Calculations on Sc2V3O8 (space group C2/m, No. 12) with HSE06 yield a calculated smallest valence-to-conduction band separation at the same k-point of 1.96 eV.
Calculations on ordered AlSb0.5P0.5 (space group I-42d, No. 122) with r2SCAN+rVV10 yield a CBM effective mass of 0.36 mₑ.
With r2SCAN, we obtain for scandium chromite (space group R-3, No. 148) a magnetization M of 0.00 Bohr magnetons per atom.
Calculations on Ag2CuSbS4 (space group I-4) with HSE06 yield a calculated smallest valence-to-conduction band separation at the same k-point of 1.10 eV, a calculated band gap with SOC of 1.09 eV, a theoretical density of 4.82 g cm⁻³ and a ΔE vs. competing phases of 4 meV/atom.
Calculations on Ag3Cu3P2S8 (space group P1, No. 1) with an optimally tuned hybrid (PBE-based) yield a short-range HFX fraction α_SR (tuned) of 27.5 % and a spread of the Wannier function used for tuning of 3.50 Å².
With r2SCAN, we obtain for V2MoOs (space group Fm-3m, No. 225) a modulus of elasticity in shear of 140 GPa and a Young's modulus of 360 GPa.
With r2SCAN, we obtain for the (101) surface of Sc4NiIr3 (space group I4/mmm) a surface energy per unit area of 1.91 J/m^2.
Calculations on the Zr6AlO (3-2-12) surface (space group R-3, No. 148) with r2SCAN (remark: on (3−2−12), next to Zr) yield an activation barrier E_a for H2(ads) dissociation calculated with the r2SCAN functional of 0.10 eV and a H2 dissociation TS energy (r2SCAN) of -0.36 eV.
Calculations on Nb16NiRu8B16 (space group P1) (no spin) with r2SCAN yield a formation energy from the elements of -0.58 eV per atom.
With r2SCAN, we obtain for HfMoC2 (space group R3m, No. 160) an atomic volume of 11.4 Å3/atom.
With HSE06, we obtain for Sr2Si5N8 (space group Pmn2_1, No. 31) a minimum direct CB1–CB2 splitting near the CBM (HSE06, up to 5 eV) of 0.03 eV.
Calculations on ordered Mg0.25Cd0.75S (space group P-43m, No. 215) with r2SCAN+rVV10 yield a theoretical density of 4.18 g cm⁻³, a ΔE vs. competing phases of 17 meV/atom and an atomisation energy per atom of 3.25 eV per atom.
Calculations on Sc16InGe7Se32 (space group P-43m, No. 215) with HSEsol yield a calculated band gap of 0.00 eV.
With PBEsol, we obtain for the La6Ir2Pt (10-11) surface (space group P-31m, No. 162) a surface energy per unit area of 0.81 J/m^2.
Calculations on Dy5Bi4Te (space group I4/m, No. 87) with r2SCAN+rVV10 yield an incompressibility of 64 GPa.
Calculations on Tb2PtZn (space group Fm-3m, No. 225) with r2SCAN yield an atomic volume of 21.7 Å3/atom.
With r2SCAN+rVV10, we obtain for the HfZr4O (71-1) surface (space group C2/c, No. 15) a surface energy per unit area of 2.19 J/m^2.
With r2SCAN, we obtain for the La2Pd2Ge (101) surface (space group C2/c, No. 15) an E_vac − E_F of 3.06 eV.
Calculations on ordered InSb0.125P0.875 (space group F-43m, No. 216) with HSE06 yield a calculated band gap with SOC of 0.72 eV.
With r2SCAN, we obtain for the ScHfOs2 (110) surface (space group Fm-3m, No. 225) an E_vac − E_F of 4.35 eV.
Calculations on the Li2BaMg2Si2 (0001) surface (space group R-3m, No. 166) with r2SCAN+rVV10 yield a surface energy per unit area of 0.86 J/m^2.
Calculations on GeSi7O16 (space group Immm) with r2SCAN yield a calculated band gap of 5.49 eV.
Calculations on IrSbS (space group Pca2_1, No. 29) with r2SCAN yield a magnetization M of 0.00 Bohr magnetons per atom.
Calculations on SrSnO2 (space group P2_1/m, No. 11) with rev-vdW-DF2 yield an atomic volume of 18.7 Å3/atom.